First-principles data

crystal	symmetry	case	method	remark	principal ¹⁷⁷Hf hyperfine value (smallest in size) [MHz]	principal ¹⁷⁷Hf hyperfine value (middle in size) [MHz]	principal ¹⁷⁷Hf hyperfine value (largest in size) [MHz]
baddeleyite-type HfO2	-	O vacancy paired with the O vacancy (V(O)–V(O)), charge -1, spin 1/2, on the O site with 4 Hf at a mean 2.20 Å and the O site with 4 Hf at a mean 2.20 Å, about Ci symmetry, nucleus: Hf with 7 O at 2.02 to 2.25 Å, 3.91 Å from the atom with the most spin, mean of 2 alike	HSE	hardly checked against measurements for such a metal; the orbital term is left out, and may be large; the isotropic part lacks core polarization	3.62	3.73	4.09
ordered Hf0.5Zr0.5O2	Pc	interstitial H paired with the O vacancy (H(i)–V(O)), polar orthorhombic phase, Hf and Zr in alternate (001) planes, charge -2, spin 1/2, on the O site with 1 Hf and 2 Zr at a mean 2.11 Å, about C1 symmetry, nucleus: Hf with 7 O at 2.05 to 2.24 Å, 3.55 Å from the atom with the most spin	HSE	hardly checked against measurements for such a metal; the isotropic part lacks core polarization	9.83	10.2	10.6
HfSiO4	I41/amd	Si vacancy (V(Si)), charge -3, spin 1/2, about Cs symmetry, nucleus: Hf with 8 O at 2.05 to 2.26 Å, 2.05 Å from the atom with the most spin	HSE	this charge is never the stable one; the isotropic part lacks core polarization	-3.94	-11.4	-11.7